| Crystal | Symmetry | System | Theory | Remark | Result |
|---|---|---|---|---|---|
| RuAl | Pm-3m | under equibiaxial tensile strain in the (100) plane, relaxed along the normal | DFT-r2SCAN | run without spin, though a magnetic state lies lower at the highest stress | mean in-plane true stress (at 0.8% biaxial strain) 2.78 GPa; mean in-plane true stress (at 2% biaxial strain) 6.73 GPa; mean in-plane true stress (at 4% biaxial strain) 12.9 GPa; mean in-plane true stress (at 6% biaxial strain) 18.5 GPa; mean in-plane true stress (at 8% biaxial strain) 23.3 GPa; mean in-plane true stress (at 10% biaxial strain) 27.3 GPa |
| Al2O3 | R-3c | corundum structure, equibiaxial tensile strain in the (10-10) plane, out-of-plane stress relaxed | RPBE | past the peak, where the crystal may have given way; past the first instability in r2SCAN | mean in-plane true stress (at 9.2% biaxial strain) 25.0 GPa |